the reaction CCHC(C)O* → CCHCC* + O* on Ru(10-11) by RPBE//rev-vdW-DF2 => reaction barrier measured from the adsorbed reactant 1.51 eV
the reaction AlH(N(CH3)2)* → AlH* + N(CH3)2* on Mo(110) by RPBE//rev-vdW-DF2 (remark: a bond is so stretched that an adsorbate may be little more than its pieces; the barrier may be far too high, as the path may not begin at the reactant's lowest pose) => reaction barrier measured from the adsorbed reactant 0.56 eV